[LDA] HgMg4SSe4 (space group R3m): theoretical smallest valence-to-conduction band gap at the same k-point = 0.691 eV
[HSE06] AgTl2AlF6 (space group Fm-3m): density = 6.874 g/cc, mean NN distance = 2.133 Å, lattice parameter a = 8.597 Å, average Ag-site bond length (6 nearest neighbors) = 2.479 Å
[HSE12] eta-Ti3N2, at a pressure of 10 GPa: V/N = 10 Å³/atom
[SG4] CsRb2AgF4 (space group Imm2): direction-averaged optical dielectric constant = 2.490, orientationally averaged refractive index in the long-wavelength limit = 1.578
[PBEsol] NbMoRhAl5 (space group Pmm2): lowest Γ-point phonon frequency excluding acoustic modes (imaginary reported as negative) = 131.2 1/cm, λ = 0.748, electron mean free path at 300 K = 2.562 nm
[r2SCAN+D3(BJ)-ATM] bismuth orthotantalate (space group Cmc21) (remark: doubtful: it includes the strain energy of another functional's geometry): E_f = -2.4 eV atom⁻¹
[BEEF-vdW] ScGa3Se4Te2 (space group C2): V/N = 27 Å³/atom
[HSE06] Ca2YS3 (space group P-3m1), uniaxially strained by -3% along [0001] (remark: without LO-TO splitting): highest phonon wavenumber at q = 0 (without LO–TO splitting) = 314 1/cm